According to DFT-r2SCAN, TaV5Ga6 (P2/m) has a states at the Fermi level of 0.49 per eV per atom.
According to DFT-r2SCAN, LaCuAl (C2/m) has a states at the Fermi level of 0.67 per eV per atom.
At the DFT-r2SCAN level, Zr2CuIn3 (Cm) shows a states at the Fermi level of 0.27 per eV per atom.
At the DFT-r2SCAN level, Cr2Pd6Cu (Fmmm) shows a states at the Fermi level of 0.76 per eV per atom.
According to DFT-r2SCAN, AgMgCr4Se8 (F-43m) has a states at the Fermi level of 0.40 per eV per atom.
According to DFT-r2SCAN, Ba4Ru3NbO12 (R-3m) has a states at the Fermi level of 0.26 per eV per atom.
According to DFT-r2SCAN, HfZr2Pd (P4/mmm) has a states at the Fermi level of 0.84 per eV per atom.
At the r2SCAN+U level, CuNiO2 (P63/mmc) shows a states at the Fermi level of 0.39 per eV per atom.
According to DFT-r2SCAN, Rh2CrSi (Cmcm) has a states at the Fermi level of 0.45 per eV per atom.
At the DFT-r2SCAN level, infinite-layer SrCuO2 (P4/mmm) shows a states at the Fermi level of 0.051 per eV per atom.
According to DFT-r2SCAN, In5Al (I4/mcm) has a states at the Fermi level of 0.44 per eV per atom.
According to DFT-r2SCAN, SrYIrO6 (P-31c) has a states at the Fermi level of 0.50 per eV per atom.
At the DFT-r2SCAN level, Ni2Sn2Sb (P21/m) shows a states at the Fermi level of 0.40 per eV per atom.
At the DFT-r2SCAN level, Sc2RhZn16 (R3m) shows a states at the Fermi level of 0.42 per eV per atom.
At the DFT-r2SCAN level, Mn3Ga2Al2 (C2/m) shows a states at the Fermi level of 0.38 per eV per atom.
At the DFT-r2SCAN level, SrYGe3 (Cmcm) shows a states at the Fermi level of 0.43 per eV per atom.
According to r2SCAN+rVV10, LaSbSe (P4/nmm) has a states at the Fermi level of 0.085 per eV per atom.
At the DFT-r2SCAN level, CaSc2S3 (P-3m1) shows a states at the Fermi level of 0.33 per eV per atom.
At the DFT-r2SCAN level, YFeRhSi2 (I-4m2) shows a states at the Fermi level of 0.44 per eV per atom.
According to DFT-r2SCAN, Pd2PtAu3 (P-1) has a states at the Fermi level of 0.58 per eV per atom.
At the DFT-r2SCAN level, Ag3Zn4Ga (P4/mmm) shows a states at the Fermi level of 0.31 per eV per atom.
At the DFT-r2SCAN level, MnAl5 (Pmma) shows a states at the Fermi level of 0.37 per eV per atom.
According to DFT-r2SCAN, BaMgPt2Ga (I-4m2) has a states at the Fermi level of 0.46 per eV per atom.
At the DFT-r2SCAN level, LaZnAl (Imma) shows a states at the Fermi level of 0.55 per eV per atom.
According to DFT-r2SCAN, La4MnGa12 (Im-3m) has a states at the Fermi level of 0.40 per eV per atom.
At the DFT-r2SCAN level, YHf2Rh2 (I4/mmm) shows a states at the Fermi level of 0.91 per eV per atom.
At the DFT-r2SCAN level, SrScAl4 (F-43m) shows a states at the Fermi level of 0.51 per eV per atom.
According to DFT-r2SCAN, Mg3Ni8Sn (R3m) has a states at the Fermi level of 0.91 per eV per atom.
According to DFT-r2SCAN, Ca2Rh4ZnGe3 (P-4m2) has a states at the Fermi level of 0.38 per eV per atom.
According to DFT-r2SCAN, Zr2RuSi2 (C2/m) has a states at the Fermi level of 0.40 per eV per atom.
According to DFT-r2SCAN, Ni4In (I4/m) has a states at the Fermi level of 1.00 per eV per atom.
At the DFT-r2SCAN level, FeZn4 (I4/m) shows a states at the Fermi level of 0.38 per eV per atom.